According to r²SCAN, IrIn3(100) surface (Pnma, orthorhombic) (In-terminated, with Ir beneath) has a work function Φ of 4.13 eV. At the r2SCAN with HSE06 band edges level, a N atom occupying an O lattice site in n = 2 Ruddlesden–Popper Sr3Ti2O7 (site 8g at 0 0.5 0.1) shows a ZPL (e⁻ capture at q = 0) of 1.89 eV, a reorganization energy for electron capture by the q = 0 defect of 1.11 eV, an average phonon energy for electron capture in charge state 0 of 63 meV, a lower limit on the Huang–Rhys factor for electron capture by a center of charge 0 of 17.5, a classical barrier for nonradiative electron capture in the 0 charge state of 0.14 eV and an emission peak energy for radiative electron capture in charge state 0 of 0.78 eV. At the r2SCAN+rVV10 level, K3Ta2S11(001) surface (C2/c, monoclinic) (terminated by KS (out of KS2), with S (out of KS2), K, 2 S, KS, Ta2S2, 2 S, 4 S, 2 S, Ta2S2, KS, 2 S, K, KS2, KS2 and K beneath) shows a vertical relaxation of surface sulfur (negative towards the centre of the slab) of -0.05 Å and a vertical relaxation of surface potassium (negative towards the centre of the slab) of -0.89 Å. At the DD-RSH-CAM level, a Sn atom occupying a Dy lattice site in Dy2O3 (Ia-3, cubic) (site 8a at 0 0 0) (remark: 4f levels left out) shows a (-1/+1) level relative to the valence band maximum of 4.98 eV and a (-1/+1) level's depth below the conduction band minimum of 1.93 eV.